Computed values

| formula | symmetry | case | functional | remark | E_vac − E_CBM [eV] |
|---|---|---|---|---|---|
| liebenbergite (Ni2SiO4) | - | (010) face, terminated by a half layer of Ni, with O beneath, from the bulk band edges | r2SCAN+U | - | 3.0 |
| MgCd4Te5 | I-4m2 | (001) surface, ending in half a plane of Cd over Te and Mg, from the bulk band edges | r2SCAN+rVV10 | - | 4.1 |
| (111) TiWO4 surface | Cmmm | terminated by 2 O, with TiW beneath, from the bulk band edges | hybrid DFT (HSE06) | - | 4.3 |
| tetragonal TlS | I4/mcm | (110) surface, ending in half a plane of Tl over S, from the bulk band edges | r2SCAN+rVV10 | - | 3.9 |
| (100) L21 Fe2NbAl surface | - | terminated by a half layer of Fe, with NbAl beneath, from the bulk band edges | hybrid DFT (HSE06) | - | 3.0 |
| Sr3AsN | Pnma | (100) surface, ending in 2 Sr over As, from the bulk band edges | hybrid DFT (HSE06) | The ionisation energy lies outside the usual range, so it may be wrong | 0.3 |
| (10-1) Ca2CrSbO6 surface | P2_1/c | terminated by 2 O, with O beneath, from the bulk band edges | hybrid DFT (HSE06) | - | 2.8 |
| (010) CdZn3Se4 surface | Amm2 | CdZnSe2-terminated, with Se beneath, from the bulk band edges | hybrid DFT (HSE06) | - | 4.1 |